hexagonal Sc₅Si₃ (space group #193), dilute Cu solute; r2SCAN meta-GGA (remark: it replaces Si); enthalpy of solution at saturation: 0.48 eV; volume change of the host lattice: 0.1 Å³ per solute atom
orthorhombic Cu₃Al (space group #59), dilute Nb solute; r2SCAN meta-GGA (remark: it replaces Al); enthalpy of solution at saturation: 1.26 eV; volume change of the host lattice: 5.1 Å³ per solute atom
NbSiAs (space group P4/nmm), dilute C solute on Si's site; r2SCAN meta-GGA; enthalpy of solution at saturation: 3.05 eV; volume change of the host lattice: -9.4 Å³ per solute atom
tetragonal YNi₂Ge₂ (space group #139), dilute La solute; r2SCAN meta-GGA (remark: it replaces Y); enthalpy of solution at saturation: 0.12 eV; volume change of the host lattice: 6.4 Å³ per solute atom
B33 nitinol (space group #63), dilute Mn solute; r2SCAN meta-GGA (remark: it replaces Ti); enthalpy of solution at saturation: 0.50 eV; volume change of the host lattice: -1.9 Å³ per solute atom; magnetic moment m of the solute: 3.7 Bohr magnetons
trigonal Fe₂Si (diiron silicide) (space group #164), dilute Te solute; r2SCAN meta-GGA (remark: it replaces Si); enthalpy of solution at saturation: 3.23 eV; volume change of the host lattice: 10.5 Å³ per solute atom
C49 zirconium disilicide, dilute Ca solute; r2SCAN meta-GGA (remark: it replaces Zr); enthalpy of solution at saturation: 1.07 eV; volume change of the host lattice: 7.1 Å³ per solute atom
hexagonal La₁₀Si₈O₃ (space group #191), dilute Co solute; r2SCAN meta-GGA (remark: it replaces Si); enthalpy of solution at saturation: 0.73 eV; volume change of the host lattice: -3.9 Å³ per solute atom; magnetic moment m of the solute: 0.8 Bohr magnetons